First-principles data

HSE06 with spin–orbit coupling run on Mg2CaSr3Ba2Si4O16 [Pm], positive charge carriers (holes) finished: thermoelectric power at 900 K and a carrier density of 1e+18 cm⁻³ = 853 uV/K, thermoelectric power at 900 K and a carrier density of 1e+19 cm⁻³ = 655 uV/K, thermoelectric power at 900 K and a carrier density of 1e+20 cm⁻³ = 457 uV/K, thermoelectric power at 900 K and a carrier density of 1e+21 cm⁻³ = 259 uV/K
r²SCAN with spin–orbit coupling run on GeF3 [Fm-3m], electron transport finished: thermoelectric power at 900 K and a carrier density of 1e+18 cm⁻³ = -674 uV/K, thermoelectric power at 900 K and a carrier density of 1e+19 cm⁻³ = -476 uV/K, thermoelectric power at 900 K and a carrier density of 1e+20 cm⁻³ = -282 uV/K, thermoelectric power at 900 K and a carrier density of 1e+21 cm⁻³ = -112 uV/K
HSE06 with spin–orbit coupling run on TiSr2O3F2 [P4/nmm], electron transport finished: thermoelectric power at 900 K and a carrier density of 1e+18 cm⁻³ = -643 uV/K, thermoelectric power at 900 K and a carrier density of 1e+19 cm⁻³ = -445 uV/K, thermoelectric power at 900 K and a carrier density of 1e+20 cm⁻³ = -247 uV/K, thermoelectric power at 900 K and a carrier density of 1e+21 cm⁻³ = -66 uV/K
HSE06 with spin–orbit coupling run on α-Sn2P2O7, positive charge carriers (holes) finished: thermoelectric power at 900 K and a carrier density of 1e+18 cm⁻³ = 772 uV/K, thermoelectric power at 900 K and a carrier density of 1e+19 cm⁻³ = 573 uV/K, thermoelectric power at 900 K and a carrier density of 1e+20 cm⁻³ = 375 uV/K, thermoelectric power at 900 K and a carrier density of 1e+21 cm⁻³ = 182 uV/K